Simulation summary

| Compound | Symmetry | Theory | Real relative permittivity (n² − k²) at 633 nm | Imaginary relative permittivity (2nk) at 633 nm |
|---|---|---|---|---|
| Y3MgAgAu2Ga2 | Amm2, #38 | DFT-r2SCAN | -4.5 | 19 |
| Ga2BiSb | I-42d | r²SCAN+rVV10 | 8.8 | 17 |
| Mn2Ni4GaAl | P4/mmm, #123 | DFT-r2SCAN | 0.64 | 13 |
| Mg3Ni20B6 | Fm-3m, #225 | DFT-r2SCAN | -8.4 | 17 |
| La6Os2PtBr3 | C2/m | r²SCAN+rVV10 | 8.1 | 9.6 |
| WNi3Rh | P21/m, #11 | DFT-r2SCAN | 6.0 | 36 |
| Sc2PdAl3 | R-3m, #166 | DFT-r2SCAN | -6.2 | 14 |
| YNiRuB2 | I-4m2 | DFT-r2SCAN | 4.1 | 21 |
| Cu2AsTe4 | P-42m, #111 | r²SCAN+rVV10 | 2.0 | 11 |
| Fe3Co | R-3m, #166 | DFT-r2SCAN | -0.75 | 19 |
| Fe6CoGe | R-3m | DFT-r2SCAN | -3.1 | 19 |
| Gd3Cu4Sn4 | Immm, #71 | DFT-r2SCAN | 6.0 | 19 |